First-principles data

interstitial O2 in a-InGaZnO4 (cooling rate 3 K/ps), at a site beside a void where it rests at charge 0 as a triplet O2 molecule, with O bonded to In at 2.58 Å, and O bonded to no metal / HSE06 (relaxed in HSE06) (remark: a learned potential made the glass; not checked against measurements, and a related check on crystals missed; one site in one model) / transition level ε(0/2-) measured down from the CBM 0.84 eV / transition level ε(0/-) measured down from the CBM 0.98 eV / transition level ε(-/2-) measured down from the CBM 0.70 eV
one N atom replacing one O atom in amorphous In-Ga oxide (In:Ga atomic ratio 2:1), at an O site originally bonded to Ga at 1.81 Å, In at 2.14 Å, In at 2.28 Å / HSE06 (relaxed in HSE06) (remark: a learned potential made the glass; not checked against measurements, and a related check on crystals missed; the RPA puts such levels lower in energy; one site in one model) / transition level ε(+/-) measured down from the CBM 0.65 eV
interstitial O2 in amorphous In-Zn-O (In:Zn = 2:1), at a site beside a void where it rests at charge 0 as a triplet O2 molecule, with O bonded to Zn at 2.18 Å, In at 2.62 Å, and O bonded to In at 2.59 Å / HISS (remark: a learned potential made the glass; not checked against measurements, and a related check on crystals missed; one site in one model) / transition level ε(0/2-) measured down from the CBM 1.00 eV
vacancy of N in free-standing monolayer h-BN / dielectric-dependent range-separated hybrid r²SCAN (remark: the conduction band edge is a weakly bound state; such values missed their lab check) / donor ionization energy (+/0) 3.89 eV / transition level ε(0/-) measured down from the CBM 1.59 eV
O vacancy holding two H in amorphous Ga-Zn oxide (Ga:Zn = 2:1), mean over sites / hybrid DFT (HSE06) (remark: a learned potential made the glass; not checked against measurements; the RPA puts such levels lower in energy) / transition level ε(2+/0) measured down from the CBM 0.07 eV / E_C − ε(+2/0) after any downhill hop in each charge state 0.12 eV
one N atom replacing one O atom in amorphous Ga-Zn oxide (Ga:Zn atomic ratio 1:1), at an O site originally bonded to Ga at 1.83 Å, Ga at 1.88 Å, Zn at 1.99 Å / DFT (r2SCAN) (remark: a learned potential made the glass; not checked against measurements, and a related check on crystals missed; a single hole may be bound too weakly; one site in one model) / donor ionization energy (+/0) 1.28 eV / transition level ε(0/-) measured down from the CBM 0.79 eV / transition level ε(+/0) measured from the VBM 0.49 eV / acceptor ionization energy (0/-) 0.98 eV
N on O's site in amorphous In2O3, at an O site originally bonded to In at 2.12 Å, In at 2.12 Å, In at 2.18 Å, In at 2.25 Å / HISS (remark: a learned potential made the glass; not checked against measurements, and a related check on crystals missed; one site in one model) / transition level ε(+/-) measured down from the CBM 1.08 eV / transition level ε(+/-) measured from the VBM 1.92 eV
interstitial O in amorphous Ga2O3, at a site where it rests at charge 0 as a peroxide ion, with O bonded to Ga at 1.88 Å, Ga at 2.08 Å, and O bonded to Ga at 1.88 Å, Ga at 2.01 Å / DD-PBE0 (remark: a learned potential made the glass; not checked against measurements, and a related check on crystals missed; a single hole may be bound too weakly; one site in one model; a lower form of another sort isn't counted) / transition level ε(0/-) measured down from the CBM 2.05 eV / transition level ε(-/2-) measured down from the CBM 2.87 eV / acceptor ionization energy (0/-) 2.92 eV / transition level ε(-/2-) measured from the VBM 2.10 eV
interstitial H in amorphous Ga-Zn oxide (Ga:Zn = 5:1), 174-atom sample no. 8 / hybrid DFT (HSE06) (remark: a learned potential made the glass; not checked against measurements; the RPA puts such levels lower in energy) / conduction band minimum minus the (+1/-1) transition level from the lowest formation energy over sites in each charge state (only the hydride included for -1) -0.25 eV / +1/-1 transition level depth below the conduction band edge, from the global-minimum site of each charge state -0.16 eV
missing oxygen atom in amorphous In-Ga oxide with an In-to-Ga atomic ratio of 1:5, 180-atom sample no. 8 / DFT (r2SCAN) (remark: a learned potential made the glass; not checked against measurements; the RPA puts such levels lower in energy) / +2/0 transition level depth below the conduction band edge, from the global-minimum site of each charge state -0.25 eV
O interstitial in an amorphous In-Ga mixed oxide (In:Ga = 3:1 by moles of metal), at a site where it rests at charge 0 as a peroxide ion, with O bonded to In at 2.12 Å, In at 2.13 Å, In at 2.63 Å, and O bonded to In at 2.16 Å, In at 2.41 Å, In at 2.54 Å / HSE06 (relaxed in HSE06) (remark: a learned potential made the glass; not checked against measurements, and a related check on crystals missed; the RPA puts such levels lower in energy; one site in one model) / transition level ε(0/2-) measured down from the CBM 0.54 eV
O interstitial in 3:1:1 (In:Ga:Zn) amorphous In-Ga-Zn oxide, at a site where it rests at charge 0 as a peroxide ion, with O bonded to In at 2.11 Å, In at 2.11 Å, and O bonded to Zn at 2.06 Å, In at 2.15 Å / HISS (remark: a learned potential made the glass; not checked against measurements, and a related check on crystals missed; a single hole may be bound too weakly; one site in one model; a lower form of another sort isn't counted) / transition level ε(0/-) measured down from the CBM 0.15 eV / transition level ε(-/2-) measured down from the CBM 2.20 eV / acceptor ionization energy (0/-) 2.97 eV / transition level ε(-/2-) measured from the VBM 0.92 eV
interstitial H in amorphous In-Zn oxide (In:Zn = 1:2), 156-atom sample no. 2 / hybrid DFT (HSE06) (remark: a learned potential made the glass; not checked against measurements; the RPA puts such levels lower in energy; corrected for the glass's own relaxation) / conduction band minimum minus the (+1/-1) transition level from the lowest formation energy over sites in each charge state (only the hydride included for -1) -1.21 eV / +1/-1 transition level depth below the conduction band edge, from the global-minimum site of each charge state -0.82 eV
N on O's site in amorphous In-Ga-Zn oxide (In:Ga:Zn = 2:1:1), at an O site originally bonded to Ga at 1.79 Å, Zn at 1.93 Å, In at 2.08 Å / DD-PBE0 (remark: a learned potential made the glass; not checked against measurements, and a related check on crystals missed; a single hole may be bound too weakly; one site in one model) / donor ionization energy (+/0) 0.97 eV / transition level ε(0/-) measured down from the CBM 0.39 eV / transition level ε(+/0) measured from the VBM 2.24 eV / acceptor ionization energy (0/-) 2.81 eV
one Cl atom replacing one O atom in amorphous In-Ga oxide (In:Ga atomic ratio 1:2), mean over sites / DFT (r2SCAN) (remark: a learned potential made the glass; not checked against measurements; some of its traps are shallow in r2SCAN, and may ionise in a larger cell) / transition level ε(+/-) measured down from the CBM -0.78 eV
substitutional N at the O site in a-InGaZnO with In:Ga:Zn = 10:1:1, at an O site originally bonded to In at 2.11 Å, In at 2.18 Å, In at 2.20 Å, In at 2.44 Å / DD-PBE0 (remark: a learned potential made the glass; not checked against measurements, and a related check on crystals missed; a single hole may be bound too weakly; one site in one model) / donor ionization energy (+/0) 0.14 eV / transition level ε(0/-) measured down from the CBM 0.69 eV / transition level ε(+/0) measured from the VBM 2.48 eV / acceptor ionization energy (0/-) 1.93 eV
O interstitial in 3:2:1 (In:Ga:Zn) amorphous In-Ga-Zn oxide, at a site where it rests at charge 0 as a peroxide ion, with O bonded to In at 2.14 Å, In at 2.14 Å, and O bonded to Zn at 1.96 Å, In at 2.24 Å, Zn at 2.30 Å / HSE06 (relaxed in HSE06) (remark: a learned potential made the glass; not checked against measurements, and a related check on crystals missed; one site in one model) / transition level ε(0/-) measured down from the CBM 1.03 eV / transition level ε(-/2-) measured down from the CBM 1.17 eV / transition level ε(0/2-) measured from the VBM 1.39 eV / acceptor ionization energy (0/-) 1.46 eV / transition level ε(-/2-) measured from the VBM 1.32 eV
an O vacancy in amorphous In-Ga-Zn oxide (In:Ga:Zn = 3:1:2), mean over sites / DFT (r2SCAN) (remark: a learned potential made the glass; not checked against measurements; the RPA puts such levels lower in energy; leaves out sites that trap nothing, so probably too deep for the whole film; some of its traps are shallow in r2SCAN, and may ionise in a larger cell) / transition level ε(2+/0) measured down from the CBM -0.50 eV / E_C − ε(+2/0) after any downhill hop in each charge state -0.66 eV / ε(+2/0) referenced downward from E_CBM, both charge states constrained to one site -0.35 eV
substitutional F at the O site in a-InGaZnO with In:Ga:Zn = 1:1:2, at an O site originally bonded to Zn at 1.97 Å, In at 2.12 Å, In at 2.17 Å, In at 2.30 Å / HSE06 (relaxed in HSE06) (remark: a learned potential made the glass; not checked against measurements; one site in one model; includes a lasting rearrangement of the glass) / transition level ε(+/-) measured down from the CBM -0.10 eV
H interstitial in 2:1:3 (In:Ga:Zn) amorphous In-Ga-Zn oxide, mean over sites / DFT (r2SCAN) (remark: a learned potential made the glass; not checked against measurements; the RPA puts such levels lower in energy) / energy below the CB edge at which the +1 and -1 charge states have equal formation energies (only the hydride counted for -1) -1.14 eV
an interstitial O2 molecule in amorphous In-Ga-Zn oxide (In:Ga:Zn = 4:1:1), mean over sites beside voids / DFT (r2SCAN) (remark: a learned potential made the glass; not checked against measurements, and a related check on crystals missed) / transition level ε(0/2-) measured down from the CBM 0.26 eV / transition level ε(0/-) measured down from the CBM 0.34 eV / transition level ε(-/2-) measured down from the CBM 0.18 eV
substitutional N at the O site in a-InGaZnO with In:Ga:Zn = 1:4:1, at an O site originally bonded to Ga at 1.81 Å, Ga at 1.91 Å, In at 2.12 Å / DD-PBE0 (remark: a learned potential made the glass; not checked against measurements, and a related check on crystals missed; a single hole may be bound too weakly; one site in one model) / donor ionization energy (+/0) 1.45 eV / transition level ε(0/-) measured down from the CBM 1.65 eV / transition level ε(+/0) measured from the VBM 2.46 eV / acceptor ionization energy (0/-) 2.26 eV
O interstitial in an amorphous In-Zn mixed oxide (In:Zn = 1:3 by moles of metal), at a site where it rests at charge 0 as a peroxide ion, with O bonded to Zn at 1.94 Å, In at 2.17 Å, and O bonded to Zn at 1.98 Å, In at 2.24 Å, In at 2.63 Å / DD-PBE0 (remark: a learned potential made the glass; not checked against measurements, and a related check on crystals missed; a single hole may be bound too weakly; one site in one model) / transition level ε(0/-) measured down from the CBM 0.50 eV / acceptor ionization energy (0/-) 2.35 eV
substitutional N at the O site in a-InGaZnO with In:Ga:Zn = 5:1:3, at an O site originally bonded to Zn at 1.90 Å, Zn at 2.10 Å, In at 2.11 Å, In at 2.15 Å / DD-PBE0 (remark: a learned potential made the glass; not checked against measurements, and a related check on crystals missed; a single hole may be bound too weakly; one site in one model) / donor ionization energy (+/0) 0.85 eV / transition level ε(0/-) measured down from the CBM 0.96 eV / transition level ε(+/0) measured from the VBM 2.03 eV / acceptor ionization energy (0/-) 1.92 eV
substitutional N at the O site in a-InGaZnO with In:Ga:Zn = 5:1:6, at an O site originally bonded to Zn at 2.02 Å, Zn at 2.03 Å, In at 2.17 Å, In at 2.19 Å / HISS (remark: a learned potential made the glass; not checked against measurements, and a related check on crystals missed; a single hole may be bound too weakly; one site in one model) / donor ionization energy (+/0) 0.82 eV / transition level ε(0/-) measured down from the CBM 0.71 eV / transition level ε(+/0) measured from the VBM 2.19 eV / acceptor ionization energy (0/-) 2.31 eV
peroxide-type STH defect (q = +2) in a-InGaZnO (In/Ga/Zn = 2/3/1), on atoms within a few Å of an O site at the top of the valence band, originally bonded to Zn at 1.92 Å, Zn at 1.94 Å, In at 2.02 Å / DFT (r2SCAN) (remark: a learned potential made the glass; not checked against measurements, and a related check on crystals missed; a single hole may be bound too weakly; one site in one model) / transition level ε(2+/+) measured down from the CBM 1.70 eV / transition level ε(2+/+) measured from the VBM 0.00 eV
substitutional N at the O site in a-InGaZnO with In:Ga:Zn = 4:2:3, at an O site originally bonded to Zn at 1.90 Å, In at 2.05 Å, In at 2.19 Å / hybrid DFT (HSE06) (remark: a learned potential made the glass; not checked against measurements, and a related check on crystals missed; the RPA puts such levels lower in energy; one site in one model; may include the glass's own relaxation) / transition level ε(+/-) measured down from the CBM 0.54 eV